mercury tantalum oxide (HgTaO₃) (Pm3̄m) by PBE (remark: without LO-TO splitting) → highest optical phonon frequency at Γ 451 cm⁻¹
Cu3PAs (P-6m2), at 4 GPa by PBEsol → near-Fermi-level density of states (DOS, window half-width ≈ 0.2 eV) 0.726 states/eV per atom
niobium tantalum rhenium sulfide (NbTa₂ReS₈) (P3m1) by rev-vdW-DF2 → volume 18.9 A^3/atom
MoTa3Co8 (P3m1) by MACE-MPA-0 (machine-learned potential) → VRH shear modulus G 77.85 GPa, Hill-averaged Young's modulus 209.0 GPa, single-crystal elastic constant C11 338.6 GPa, single-crystal elastic constant C12 166.9 GPa, single-crystal elastic constant C13 162.0 GPa, single-crystal elastic constant C33 330.3 GPa